Simulation summary

MoO<sub>2</sub>Cl<sub>2</sub> on an otherwise clean Cu(110) surface, adsorbed without dissociation, 0.93/nm²
functional: r2SCAN+rVV10
remark: partly dissociated, with a bond stretched by over 18%; at best metastable, as a reacted form is lower in r2SCAN+rVV10
shortest Mo_ads–Cu_surf bond distance: 2.68 angstrom
shortest Cl_ads–Cu_surf bond distance: 2.25 angstrom
shortest O_ads–Cu_surf bond distance: 1.94 angstrom
largest change in Mo–Cl bond distance upon adsorption: 0.425 angstrom
largest change in Mo–O bond distance upon adsorption: 0.083 angstrom